First-principles data

a-ZrO₂ on a-Al₂O₃, interstitial H (charge +1; 4.1 Å into the amorphous ZrO2 from the interface; nearest its centre are H at 0.0 Å, O at 1.0 Å and O at 2.3 Å) in a stack / PBEsol on HSE06 geometries (remark: atoms' shifts narrowly missed their lab check; one small model of the interface) / initial-state contribution to the defect-induced Zr 3d binding-energy shift ΔE_B of an individual atom 2.7 Å from the defect center (algebraically higher of 2 distinct shifts at that distance) 0.30 eV / initial-state Zr 3d binding energy shift due to the defect, for a single atom 2.8 Å from the defect centre 0.12 eV / defect-induced O 1s core-level binding energy shift (initial-state approximation, mean of 2 atoms at 3.0 Å from the defect centre) 0.10 eV / initial-state Zr 3d binding energy shift due to the defect, for a single atom 3.3 Å from the defect centre 0.00 eV / initial-state O 1s binding energy shift due to the defect, for a single atom 3.3 Å from the defect centre 0.09 eV / initial-state contribution to the defect-induced O 1s binding-energy shift ΔE_B of an individual atom 3.4 Å from the defect center (algebraically lower of 2 distinct shifts at that distance) -0.07 eV